transition-state theory on r2SCAN+rVV10 (no better than guessing on published processes) predicts that the initial uptake of (tert-butylimido)tris(dimethylamido)tantalum after the inhibitor aniline (100 Pa; a layer with a one-molecule gap in each cell wherever it stays) on bare W(110) vs. amorphous Si3N4 (4.3 nm⁻² NH2, 4.3 nm⁻² NH) (precursor pressure of 10 Pa) (remark: this method missed its lab check on sticking probabilities; first steps on ideal surfaces, not a film's selectivity; one patch of a glass that a learned potential made; the limits are for a further step that takes 1 s or no time; the slab has a lower form; this approach missed its lab check on selectivity; uptake on W(110) may be too high) has a lower limit of log10 of the uptake rate on W(110) over that on Si3N4 (350 °C) of -0.3 and a upper limit of log10 of the uptake rate on W(110) over that on Si3N4 (350 °C) of 3.4.